- (11-20) Al2 C2 Cr3 W1 surface (P3m1), 5.7 Å slab: hybrid DFT (HSE06) net spin moment 0.8 μB/atom
- Sc5SiS5 (C2/m), (100) surface, 5.5 Å film: hybrid DFT (HSE06) calculated band gap E_g 0.0 eV
- La1 Pd6 Y1 (P4/mmm), neutral Y_Pd (next to 8 Pd and 4 Y), 32-atom supercell: DFT (r2SCAN) density of electronic states g(E) within roughly 0.4 eV on either side of the Fermi level 0.234 states/eV per atom
- Al1 Ba1 Ir1 O6 (P312): DFT-PBEsol elastic stiffness c44 32.59 GPa, VRH Poisson's ratio 0.330, polycrystalline P-wave velocity 4.943 km/s, transverse elastic wave velocity in the polycrystal 2.489 km/s, Debye temperature (elastic) 343.7 K
- In4GeS3 (I4/mmm), (100) surface, 13.9 Å film: HISS (remark: doubtful: it includes the strain energy of another functional's geometry) γ_surf 0.3 J/m²
- CuC4N2H4Cl2 (C2/m), freestanding sheet, 3-layer: rVV10 valence band maximum below the vacuum level 5.8 eV
- (100) Al3 Ta2 surface (Fdd2), 6.8 Å slab: DFT (LDA) density of electronic states g(E) within roughly 0.2 eV on either side of the Fermi level 0.531 states/eV per atom
- Cr1 S2 (R3m), freestanding sheet, thickness 1 layer: HISS valence band maximum below the vacuum level 6.5 eV
- Ga1 Rh8 Y3 (Cm), neutral V_Rh (site 1 of 4), 36-atom cell, chemical potentials of the pure elements: PET-OMAD-S (machine-learned potential) defect formation enthalpy ΔH_f 1.4 eV
- (10-10) In2 O1 Ti6 surface (P-3m1), 5.1 Å slab: DFT-PBEsol density of electronic states g(E) within roughly 0.2 eV on either side of the Fermi level 1.602 states/eV per atom
- Ga3 In1 P3 Sb1 (Pm): GAM Debye temperature (elastic) 331.6 K
- C7 Hf3 Nb3 Ti1 (Cm), neutral C_i, 42-atom cell, chemical potentials of the pure elements: PET-OMAD-S (machine-learned potential) defect formation enthalpy ΔH_f 2.9 eV
- (100) Cd5 S3 Se1 Te1 surface (Imm2), 6.4 Å slab: hybrid DFT (HSE06) average nearest-neighbor distance ⟨d_NN⟩ 2.542 angstrom, slab thickness d between the centres of the outermost atoms 5.025 angstrom, smallest interatomic separation 2.480 angstrom
- HfPtNiZn (I-4m2): DFT (r2SCAN) E_form -0.7 eV per atom
- 4Ha-NbSe2, W_Nb (site 3 of 3), 1/12 substitution: optPBE-vdW substitution energy E_sub 1.1 eV
- RuH (Fm-3m), (110) surface, 5.6 Å film: hybrid DFT (HSE06) (remark: doubtful: it includes the strain energy of another functional's geometry) γ_surf 2.5 J/m²